Relaxed structures from a DFT study of S on Si's site at the 90° Shockley partial in Si (Fd-3m)

They can include metastable forms and reference structures, such as a clean host or a free molecule. Learned potentials proposed many of the starting structures, and made any amorphous part.

The defect in the dipole's cell (SSi575), relaxed in r2SCAN:
576
Lattice="18.8433 -18.9121 -0.0004 21.0148 18.9121 -0.0003 0 0 15.3992" pbc="T T T"
Si 16.444 -13.015 0.034
Si 23.088 -12.986 0.043
Si 18.663 -12.217 0.034
Si 25.259 -12.146 0.041
Si 11.927 -9.872 0.023
Si 25.23 -9.812 -0.001
Si 7.479 -6.659 0.041
Si 9.71 -5.795 0.039
Si 31.811 -2.876 -0.001
Si 30.688 5.807 0.001
Si 32.932 6.635 0.026
Si 26.253 9.056 0
Si 28.493 9.855 0.022
Si 15.173 12.188 0.021
Si 21.769 12.203 0.022
Si 17.357 12.99 0.022
Si 23.982 12.995 0.037
Si 17.301 15.348 0.02
Si 21.017 -16.151 0.085
Si 16.543 -15.38 0.075
Si 9.703 -3.377 0.062
Si 5.085 -2.748 0.095
Si 38.066 -0.421 0.137
Si 35.839 0.351 0.138
Si 35.34 2.699 0.098
Si 8.649 2.903 0.127
Si 4.348 3.573 0.093
Si 23.893 15.354 0.071
Si 19.481 16.136 0.061
Si 4.76 -0.391 0.244
Si 2.508 0.406 0.164
Si 9.098 0.624 0.525
Si 11.363 0.632 1.425
Si 15.737 -0.398 1.701
Si 19.888 -3.552 1.846
Si 13.15 -3.48 1.824
Si 15.448 -2.746 1.827
Si 22.121 -2.74 1.848
Si 22.355 -0.385 1.807
Si 28.849 -0.406 1.784
Si 17.995 0.393 1.774
Si 24.594 0.413 1.788
Si 18.275 2.743 1.828
Si 11.775 2.915 1.786
Si 20.51 3.549 1.847
Si 13.989 3.601 1.809
Si 14.051 5.941 1.848
Si 15.268 -12.275 1.949
Si 15.268 -9.886 1.92
Si 21.951 -9.837 1.922
Si 28.53 -9.776 1.876
Si 17.504 -9.085 1.915
Si 10.811 -9.04 1.947
Si 24.147 -9.021 1.918
Si 30.754 -6.756 1.879
Si 17.546 -6.715 1.879
Si 24.172 -6.673 1.888
Si 13.085 -5.863 1.876
Si 19.779 -5.914 1.878
Si 26.379 -5.884 1.873
Si 32.931 -5.907 1.94
Si 26.464 -3.535 1.856
Si 28.68 -2.783 1.864
Si 24.936 2.755 1.86
Si 27.232 3.497 1.867
Si 20.625 5.908 1.876
Si 27.316 5.871 1.9
Si 29.579 6.624 1.941
Si 16.257 6.706 1.869
Si 22.858 6.699 1.889
Si 9.692 6.817 1.866
Si 29.604 9.027 1.947
Si 16.282 9.051 1.902
Si 22.9 9.06 1.917
Si 11.918 9.835 1.876
Si 18.481 9.849 1.912
Si 25.131 9.846 1.93
Si 18.457 12.203 1.943
Si 17.71 -16.151 1.996
Si 19.904 -15.349 2.002
Si 19.79 -12.995 1.962
Si 21.988 -12.193 1.961
Si 10.829 -6.633 1.952
Si 6.327 -5.889 1.972
Si 6.26 -3.516 2.008
Si 32.858 -3.541 1.976
Si 35.064 -2.82 1.976
Si 8.479 -2.65 2.022
S 34.809 -0.534 2.01
Si 31.114 0.296 2.046
Si 31.689 2.609 1.961
Si 5.448 2.773 2.028
Si 34.03 3.368 1.971
Si 7.574 3.672 2.039
Si 34.042 5.79 1.954
Si 7.514 6.005 1.97
Si 25.116 12.215 1.958
Si 20.659 12.985 1.955
Si 20.572 15.337 1.989
Si 22.762 16.145 2.005
Si 1.459 -0.407 2.087
Si 39.077 0.409 2.066
Si 5.824 0.426 2.194
Si 8.1 -0.311 2.383
Si 12.375 -0.305 3.421
Si 14.666 0.405 3.602
Si 12.03 -2.65 3.74
Si 19.057 -0.403 3.715
Si 25.567 -0.394 3.742
Si 21.302 0.409 3.741
Si 27.776 0.365 3.688
Si 14.992 2.751 3.727
Si 10.774 3.767 3.737
Si 18.626 -9.862 3.844
Si 25.226 -9.817 3.845
Si 14.16 -9.069 3.84
Si 20.841 -9.06 3.841
Si 27.422 -9.039 3.803
Si 14.195 -6.684 3.804
Si 20.872 -6.702 3.809
Si 27.421 -6.72 3.793
Si 29.639 -6.043 3.79
Si 16.447 -5.914 3.799
Si 23.084 -5.894 3.808
Si 29.641 -3.739 3.775
Si 16.547 -3.548 3.759
Si 23.179 -3.54 3.779
Si 18.806 -2.757 3.768
Si 25.394 -2.748 3.774
Si 28.294 2.685 3.823
Si 21.587 2.76 3.775
Si 17.214 3.539 3.756
Si 23.845 3.553 3.789
Si 17.32 5.896 3.79
Si 23.959 5.914 3.815
Si 10.78 6.073 3.779
Si 12.999 6.749 3.778
Si 19.535 6.697 3.804
Si 26.212 6.684 3.83
Si 13.003 9.071 3.8
Si 19.574 9.055 3.834
Si 21.791 9.843 3.847
Si 15.197 9.853 3.823
Si 21.019 -16.153 3.934
Si 16.526 -15.388 3.897
Si 16.433 -13.022 3.875
Si 23.087 -12.988 3.891
Si 18.654 -12.224 3.876
Si 25.258 -12.151 3.888
Si 11.923 -9.877 3.866
Si 7.481 -6.66 3.892
Si 9.711 -5.796 3.889
Si 9.705 -3.378 3.912
Si 31.763 -2.854 3.943
Si 5.087 -2.749 3.945
Si 35.313 2.696 3.869
Si 30.635 3.397 3.916
Si 4.349 3.572 3.942
Si 30.677 5.802 3.893
Si 32.924 6.627 3.878
Si 26.252 9.06 3.855
Si 28.493 9.854 3.875
Si 15.164 12.194 3.856
Si 21.77 12.201 3.878
Si 17.348 12.997 3.864
Si 23.983 12.992 3.889
Si 17.285 15.355 3.934
Si 23.895 15.351 3.925
Si 19.466 16.139 3.918
Si 37.981 -0.425 3.962
Si 35.709 0.336 3.961
Si 2.517 0.406 4.016
Si 8.65 2.903 3.977
Si 4.767 -0.392 4.095
Si 31.173 -0.608 4.281
Si 9.1 0.625 4.375
Si 11.364 0.633 5.274
Si 28.987 -0.628 5.391
Si 15.736 -0.399 5.556
Si 17.994 0.392 5.634
Si 11.774 2.916 5.637
Si 28.519 -9.786 5.726
Si 30.733 -6.777 5.724
Si 17.555 -6.701 5.73
Si 24.155 -6.697 5.735
Si 13.086 -5.864 5.725
Si 19.786 -5.906 5.731
Si 26.36 -5.93 5.719
Si 26.41 -3.597 5.7
Si 13.151 -3.481 5.674
Si 19.891 -3.547 5.701
Si 28.62 -2.916 5.683
Si 15.448 -2.747 5.678
Si 22.124 -2.738 5.707
Si 22.349 -0.384 5.682
Si 24.582 0.419 5.685
Si 18.275 2.742 5.681
Si 24.928 2.761 5.723
Si 20.509 3.549 5.704
Si 27.22 3.514 5.749
Si 13.987 3.602 5.66
Si 14.05 5.942 5.7
Si 20.624 5.908 5.729
Si 16.255 6.71 5.714
Si 22.858 6.699 5.745
Si 9.687 6.809 5.716
Si 16.279 9.056 5.744
Si 11.903 9.819 5.724
Si 17.687 -16.15 5.834
Si 19.888 -15.354 5.842
Si 13.087 -13.048 5.797
Si 19.782 -13 5.807
Si 15.31 -12.228 5.797
Si 21.98 -12.201 5.807
Si 15.29 -9.854 5.768
Si 21.942 -9.848 5.77
Si 17.521 -9.066 5.764
Si 10.814 -9.042 5.796
Si 24.137 -9.039 5.766
Si 10.831 -6.634 5.801
Si 32.914 -5.975 5.793
Si 6.328 -5.889 5.823
Si 32.853 -3.645 5.841
Si 34.989 -2.778 5.848
Si 31.925 2.666 5.832
Si 34.165 3.483 5.817
Si 27.312 5.883 5.764
Si 7.509 6.001 5.82
Si 29.575 6.638 5.812
Si 29.603 9.036 5.805
Si 22.9 9.06 5.771
Si 25.132 9.846 5.785
Si 18.478 9.855 5.757
Si 18.45 12.21 5.79
Si 25.117 12.215 5.811
Si 20.652 12.994 5.802
Si 20.567 15.347 5.845
Si 6.261 -3.517 5.858
Si 8.479 -2.651 5.872
Si 1.429 -0.404 5.914
Si 34.581 -0.44 5.914
Si 39.031 0.406 5.892
Si 5.447 2.771 5.878
Si 7.572 3.669 5.889
Si 22.758 16.149 5.851
Si 5.829 0.426 6.043
Si 32.288 0.324 6.092
Si 8.103 -0.311 6.233
Si 12.371 -0.305 7.272
Si 28.057 0.302 7.417
Si 25.75 -0.392 7.534
Si 14.66 0.406 7.453
Si 27.424 -6.719 7.648
Si 29.644 -6.041 7.645
Si 29.648 -3.738 7.623
Si 16.55 -3.545 7.612
Si 23.202 -3.527 7.632
Si 18.809 -2.754 7.623
Si 12.03 -2.65 7.59
Si 25.424 -2.736 7.623
Si 19.061 -0.401 7.576
Si 21.309 0.409 7.612
Si 28.384 2.656 7.63
Si 14.989 2.752 7.578
Si 21.589 2.76 7.633
Si 17.21 3.541 7.604
Si 10.772 3.765 7.588
Si 17.317 5.898 7.636
Si 10.777 6.071 7.63
Si 12.995 6.75 7.63
Si 16.458 -12.995 7.727
Si 23.084 -12.989 7.739
Si 18.672 -12.205 7.728
Si 25.256 -12.151 7.738
Si 11.933 -9.867 7.717
Si 18.639 -9.845 7.694
Si 25.226 -9.818 7.696
Si 14.169 -9.06 7.691
Si 20.853 -9.049 7.692
Si 27.422 -9.039 7.656
Si 7.48 -6.656 7.745
Si 14.199 -6.677 7.656
Si 20.885 -6.69 7.66
Si 16.452 -5.909 7.651
Si 23.099 -5.884 7.658
Si 9.713 -5.797 7.74
Si 30.721 3.38 7.746
Si 23.847 3.552 7.653
Si 30.712 5.793 7.732
Si 23.959 5.913 7.672
Si 32.95 6.642 7.726
Si 19.532 6.7 7.652
Si 26.213 6.683 7.693
Si 12.998 9.072 7.652
Si 19.571 9.058 7.68
Si 26.253 9.06 7.711
Si 15.2 9.836 7.675
Si 21.788 9.848 7.695
Si 28.493 9.859 7.73
Si 15.173 12.168 7.708
Si 21.766 12.206 7.724
Si 17.349 12.996 7.718
Si 23.979 12.998 7.736
Si 21.01 -16.151 7.777
Si 16.557 -15.354 7.756
Si 9.705 -3.379 7.762
Si 31.786 -2.882 7.784
Si 5.085 -2.747 7.792
Si 37.976 -0.402 7.811
Si 2.503 0.406 7.847
Si 35.727 0.398 7.802
Si 35.363 2.749 7.753
Si 8.647 2.903 7.827
Si 4.343 3.571 7.788
Si 17.266 15.347 7.759
Si 23.893 15.357 7.771
Si 19.441 16.153 7.762
Si 4.756 -0.391 7.933
Si 31.353 -0.599 8.138
Si 9.096 0.625 8.226
Si 11.36 0.632 9.126
Si 29.141 -0.585 9.284
Si 15.731 -0.397 9.406
Si 13.15 -3.48 9.525
Si 28.678 -2.871 9.538
Si 15.447 -2.745 9.529
Si 22.436 -0.385 9.513
Si 17.986 0.396 9.484
Si 24.716 0.397 9.503
Si 18.269 2.747 9.531
Si 11.773 2.915 9.487
Si 13.985 3.603 9.511
Si 15.324 -12.213 9.649
Si 15.299 -9.843 9.62
Si 21.953 -9.837 9.622
Si 28.52 -9.785 9.579
Si 17.53 -9.056 9.615
Si 10.819 -9.041 9.647
Si 24.148 -9.025 9.618
Si 30.737 -6.769 9.582
Si 17.563 -6.693 9.581
Si 24.174 -6.68 9.587
Si 32.927 -5.985 9.637
Si 13.087 -5.862 9.577
Si 19.796 -5.899 9.581
Si 26.38 -5.9 9.572
Si 26.455 -3.559 9.553
Si 19.905 -3.54 9.551
Si 22.143 -2.733 9.556
Si 24.974 2.746 9.559
Si 27.28 3.464 9.577
Si 20.503 3.554 9.552
Si 27.338 5.85 9.602
Si 14.047 5.943 9.551
Si 20.62 5.913 9.578
Si 16.255 6.703 9.566
Si 22.852 6.703 9.593
Si 9.685 6.81 9.567
Si 16.283 9.045 9.595
Si 22.897 9.064 9.618
Si 11.902 9.826 9.578
Si 18.479 9.849 9.608
Si 25.127 9.853 9.632
Si 18.453 12.201 9.636
Si 20.651 12.996 9.649
Si 17.707 -16.142 9.687
Si 19.901 -15.346 9.696
Si 13.101 -13.025 9.657
Si 19.793 -12.99 9.659
Si 21.989 -12.192 9.659
Si 10.833 -6.633 9.652
Si 6.324 -5.883 9.671
Si 32.881 -3.66 9.682
Si 6.259 -3.512 9.706
Si 35.01 -2.763 9.68
Si 8.478 -2.65 9.721
Si 39.065 0.414 9.723
Si 31.972 2.657 9.685
Si 5.439 2.772 9.727
Si 34.19 3.517 9.677
Si 7.566 3.668 9.739
Si 7.507 6 9.671
Si 29.595 6.626 9.65
Si 29.61 9.029 9.65
Si 25.113 12.221 9.658
Si 20.561 15.351 9.679
Si 22.754 16.151 9.697
Si 1.446 -0.4 9.761
Si 34.702 -0.406 9.774
Si 32.45 0.328 9.937
Si 5.815 0.424 9.889
Si 8.094 -0.311 10.081
Si 12.369 -0.306 11.123
Si 14.657 0.406 11.303
Si 12.028 -2.65 11.441
Si 19.078 -0.4 11.407
Si 25.827 -0.378 11.417
Si 28.191 0.267 11.398
Si 21.336 0.406 11.427
Si 14.988 2.752 11.428
Si 10.771 3.765 11.437
Si 18.645 -9.839 11.545
Si 25.231 -9.81 11.548
Si 14.172 -9.056 11.542
Si 20.859 -9.043 11.543
Si 27.427 -9.026 11.507
Si 14.201 -6.674 11.506
Si 20.894 -6.684 11.51
Si 27.436 -6.703 11.501
Si 29.652 -6.008 11.501
Si 16.454 -5.906 11.5
Si 23.109 -5.874 11.509
Si 29.679 -3.697 11.494
Si 16.553 -3.543 11.46
Si 23.223 -3.518 11.482
Si 18.813 -2.752 11.468
Si 25.448 -2.716 11.477
Si 28.408 2.639 11.497
Si 21.597 2.759 11.468
Si 17.208 3.543 11.457
Si 23.858 3.546 11.478
Si 17.316 5.901 11.491
Si 23.963 5.909 11.508
Si 10.777 6.071 11.48
Si 19.531 6.701 11.505
Si 26.217 6.678 11.518
Si 12.994 6.753 11.481
Si 12.998 9.075 11.504
Si 19.571 9.059 11.532
Si 26.254 9.057 11.548
Si 15.203 9.828 11.524
Si 21.787 9.849 11.545
Si 21.011 -16.149 11.633
Si 16.571 -15.347 11.608
Si 16.467 -12.988 11.579
Si 23.086 -12.985 11.592
Si 18.68 -12.199 11.579
Si 25.258 -12.146 11.59
Si 11.936 -9.864 11.573
Si 7.479 -6.654 11.589
Si 9.711 -5.796 11.589
Si 9.703 -3.378 11.612
Si 31.832 -2.867 11.61
Si 5.085 -2.746 11.642
Si 35.382 2.755 11.609
Si 30.736 3.379 11.583
Si 4.344 3.574 11.643
Si 30.722 5.791 11.577
Si 32.957 6.647 11.583
Si 28.492 9.862 11.569
Si 15.181 12.156 11.553
Si 21.766 12.207 11.571
Si 17.355 12.99 11.563
Si 23.979 12.999 11.586
Si 17.277 15.34 11.587
Si 23.892 15.358 11.618
Si 19.452 16.152 11.606
Si 38.035 -0.398 11.651
Si 2.502 0.407 11.703
Si 35.818 0.413 11.667
Si 8.645 2.903 11.676
Si 4.755 -0.39 11.789
Si 31.462 -0.568 11.883
Si 9.092 0.624 12.075
Si 11.357 0.632 12.976
Si 15.737 -0.398 13.249
Si 17.996 0.394 13.32
Si 24.673 0.405 13.325
Si 11.772 2.915 13.336
Si 28.521 -9.781 13.428
Si 30.733 -6.755 13.438
Si 17.563 -6.694 13.43
Si 24.18 -6.673 13.439
Si 13.086 -5.863 13.427
Si 19.795 -5.899 13.429
Si 26.386 -5.886 13.425
Si 13.15 -3.48 13.374
Si 19.905 -3.54 13.397
Si 26.472 -3.541 13.408
Si 28.696 -2.839 13.418
Si 15.448 -2.746 13.376
Si 22.142 -2.732 13.4
Si 29.294 -0.567 13.369
Si 22.411 -0.382 13.351
Si 18.276 2.744 13.376
Si 24.954 2.752 13.399
Si 20.511 3.549 13.394
Si 27.246 3.491 13.395
Si 13.985 3.602 13.36
Si 14.049 5.942 13.399
Si 20.625 5.909 13.424
Si 27.323 5.867 13.438
Si 16.254 6.71 13.421
Si 22.858 6.698 13.436
Si 9.687 6.813 13.417
Si 11.901 9.836 13.43
Si 17.699 -16.144 13.546
Si 13.109 -13.03 13.516
Si 19.79 -12.992 13.513
Si 15.326 -12.214 13.501
Si 21.988 -12.191 13.512
Si 15.299 -9.844 13.472
Si 21.953 -9.836 13.473
Si 17.529 -9.057 13.466
Si 10.815 -9.039 13.497
Si 24.15 -9.02 13.469
Si 10.831 -6.632 13.503
Si 32.934 -6 13.48
Si 6.326 -5.887 13.521
Si 32.892 -3.685 13.508
Si 35.019 -2.787 13.511
Si 31.981 2.678 13.521
Si 34.2 3.506 13.535
Si 7.51 6.003 13.521
Si 29.579 6.641 13.477
Si 29.604 9.038 13.49
Si 16.28 9.056 13.454
Si 22.9 9.06 13.465
Si 25.131 9.846 13.477
Si 18.48 9.853 13.462
Si 18.455 12.206 13.487
Si 25.115 12.216 13.506
Si 20.656 12.993 13.5
Si 20.573 15.346 13.521
Si 22.762 16.151 13.549
Si 19.897 -15.347 13.554
Si 6.258 -3.515 13.556
Si 8.477 -2.65 13.572
Si 1.451 -0.4 13.626
Si 34.787 -0.432 13.603
Si 32.607 0.384 13.64
Si 39.067 0.414 13.586
Si 5.444 2.773 13.578
Si 7.57 3.67 13.589
Si 5.818 0.425 13.742
Si 8.095 -0.311 13.933
Si 12.373 -0.305 14.97
Si 14.664 0.405 15.149
Si 27.968 0.334 15.157
Si 16.449 -5.912 15.349
Si 16.549 -3.547 15.308
Si 23.206 -3.526 15.331
Si 18.808 -2.755 15.314
Si 25.426 -2.724 15.324
Si 12.029 -2.65 15.29
Si 31.317 -0.612 15.256
Si 19.065 -0.402 15.254
Si 25.695 -0.375 15.269
Si 21.313 0.408 15.269
Si 28.327 2.677 15.325
Si 14.991 2.751 15.275
Si 21.593 2.759 15.318
Si 17.213 3.54 15.304
Si 23.852 3.548 15.327
Si 10.774 3.767 15.287
Si 17.32 5.897 15.339
Si 10.78 6.074 15.329
Si 12.998 6.753 15.329
Si 13.003 9.075 15.349
Si 18.633 -9.855 15.396
Si 14.163 -9.065 15.392
Si 20.849 -9.052 15.393
Si 27.424 -9.029 15.357
Si 14.196 -6.681 15.357
Si 20.883 -6.693 15.359
Si 27.428 -6.708 15.352
Si 29.642 -6.015 15.366
Si 23.098 -5.881 15.358
Si 29.661 -3.706 15.359
Si 30.653 3.406 15.382
Si 23.961 5.91 15.359
Si 19.535 6.698 15.352
Si 26.215 6.678 15.37
Si 19.574 9.056 15.382
Si 15.201 9.849 15.385
Si 21.791 9.845 15.394
